Simulation summary

Task: estimate the r²SCAN with spin–orbit coupling result for CaSnS2 in No. 11.
Answer: valence-band spin splitting 0.00 meV, VB spin-splitting coefficient α 0.00 eV Å, spin splitting of the conduction band 0.00 meV and conduction-band spin-splitting constant α 0.00 eV Å

Q: What does r²SCAN with spin–orbit coupling give for La2AgBiS5 in No. 62?
A: The valence-band spin splitting is 0.00 meV, the VB spin-splitting coefficient α is 0.00 eV Å, the spin splitting of the conduction band is 0.00 meV and the conduction-band spin-splitting constant α is 0.00 eV Å.

Q: What does r²SCAN with spin–orbit coupling give for LaBiO2Br2 in No. 99?
A: The valence-band spin splitting is 30 meV, the VB spin-splitting coefficient α is 0.24 eV Å, the spin splitting of the conduction band is 60 meV and the conduction-band spin-splitting constant α is 0.93 eV Å.

Q: What does r²SCAN with spin–orbit coupling give for CaB4O6F2 in No. 2?
A: The valence-band spin splitting is 0.00 meV, the VB spin-splitting coefficient α is 0.00 eV Å, the spin splitting of the conduction band is 0.00 meV and the conduction-band spin-splitting constant α is 0.00 eV Å.

Q: What does r²SCAN with spin–orbit coupling give for Ba3Ga3TaSi2O14 in No. 150?
A: The valence-band spin splitting is 0.00 meV, the spin splitting of the conduction band is 0.00 meV and the conduction-band spin-splitting constant α is 0.06 eV Å.

Task: estimate the r²SCAN with spin–orbit coupling result for Tl2SnCl6 in Fm-3m.
Answer: valence-band spin splitting 0.00 meV, VB spin-splitting coefficient α 0.00 eV Å, spin splitting of the conduction band 0.00 meV and conduction-band spin-splitting constant α 0.00 eV Å

Task: estimate the r²SCAN with spin–orbit coupling result for K4CdAs2 in No. 166.
Answer: valence-band spin splitting 0.00 meV, VB spin-splitting coefficient α 0.00 eV Å, spin splitting of the conduction band 0.00 meV and conduction-band spin-splitting constant α 0.00 eV Å

Task: estimate the r²SCAN with spin–orbit coupling result for K3LiBe2H8 in No. 164.
Answer: valence-band spin splitting 0.00 meV, VB spin-splitting coefficient α 0.00 eV Å, spin splitting of the conduction band 0.00 meV and conduction-band spin-splitting constant α 0.00 eV Å